First-principles data

formula  space group  system  theory  remark  result
ordered Sn0.5Si0.5O2  I-4, #82  biaxially strained by +4.5% in the (001) plane  r2SCAN  -  lowest Γ-point phonon frequency excluding acoustic modes (imaginary reported as negative) 117.5 cm⁻¹
distrontium stannate (Sr2SnO4)  Cmce, #64  biaxially strained by -3% in the (100) plane  r2SCAN  -  strain-induced change in total energy 22.25 meV per atom; average in-plane stress (tensile positive) -8.365 GPa
BaBi2O4  C2/m, #12  -  r2SCAN+D3(BJ)-ATM  -  calculated band-gap energy 3.13 eV
Hf2NbAs  P4/mmm, #123  -  PET-OMat-S (machine-learned potential)  -  lowest Γ-point phonon frequency excluding acoustic modes (imaginary reported as negative) 84.50 cm⁻¹
CaAuZn3  I4mm, #107  -  optB86b-vdW  doubtful: it includes the strain energy of another functional's geometry  heat of formation -0.39 eV atom⁻¹
Na3In3SeS5  P31m, #157  at p = 0.5 GPa  DD-r2SCANH  -  calculated band-gap energy 3.44 eV
AgCu2AsTe4  I-42m  -  rev-vdW-DF2  -  lowest Γ-point phonon frequency excluding acoustic modes (imaginary reported as negative) 19.87 cm⁻¹
Ga3BP4  R3m, #160  -  r2SCAN  -  me* 0.24 m_0